DFT results

At the DFT (PBEsol) level, Sc₃CoAl₃Ge₂ (scandium cobalt aluminum germanide) in P6̄2m shows an elastic constant C33 of 200.9 GPa, an elastic constant C44 of 107.0 GPa, a Poisson's ratio ν_H in the Hill approximation of 0.192, a longitudinal acoustic velocity (polycrystalline average) of 6.880 km s⁻¹, a transverse wave speed c_T in a polycrystalline solid of 4.248 km s⁻¹ and a Θ_D (elastic) of 548.1 K.
According to HSE06 hybrid DFT, Zr₄IrGa intermetallic in I422 has a mean density of states in a window of roughly ±0.2 eV centred on E_F of 0.615 states/eV per atom.